DFT results

We ran r2SCAN meta-GGA on Ba5Sr2Zn in No. 55 and found that its Sr-site Vzz is 3.60 ×10²¹ V/m², its Sr-site field-gradient asymmetry parameter is 0.08, its Sr quadrupolar coupling constant CQ (absolute value) is 26.6 MHz, its highest-frequency Sr NQR line is 4.43 MHz, its Zn-site Vzz is 1.30 ×10²¹ V/m² and its Zn-site field-gradient asymmetry parameter is 0.07.

When Sr2Ir2Ga in C2/c is calculated with r2SCAN meta-GGA, the heat of formation is -0.50 eV atom⁻¹.

We ran HSE06 hybrid DFT on ZnGaAlTe4 in I-4 and found that its computed energy gap is 1.79 eV.

When (NH4)2In2B2P4O16(OH)2 in No. 2 is calculated with r2SCAN + SOC, the spin-splitting energy ΔE (VB) is 0.00 meV, the valence-band spin-splitting coefficient α is 0.00 eV Å, the conduction band spin-splitting energy is 0.00 meV and the conduction band spin splitting parameter αc is 0.00 eV Å.